DFT results

Crystal, Case, Theory, Remark, "Segregation energy relative to the equivalent site in bulk RuAl (negative if bound), most stable site [eV]"
Si on the Ru site at the Σ3 (111)[1-10] symmetric tilt grain boundary of CsCl-type RuAl, areal solute density 1.62 atoms/nm², r²SCAN, not checked against measurements, -1.38